1. monoclinic potassium gadolinium double tungstate: r²SCAN opposite-spin valence band edge below the VBM 0.01 eV, fully spin-polarised energy range at the bottom of the conduction band 0.00 eV
2. gadolinium bismuth bromide (GdBiBr₆) in #5: r2SCAN+rVV10 opposite-spin valence band edge below the VBM 0.03 eV, fully spin-polarised energy range at the bottom of the conduction band 0.69 eV
3. gadolinium osmium oxide (Gd₃OsO₇) in #38: r²SCAN opposite-spin valence band edge below the VBM 0.03 eV, fully spin-polarised energy range at the bottom of the conduction band 0.02 eV
4. manganese vanadium oxide (Mn₂VO₆) in #136: r2SCAN+U opposite-spin valence band edge below the VBM 0.58 eV, fully spin-polarised energy range at the bottom of the conduction band 1.25 eV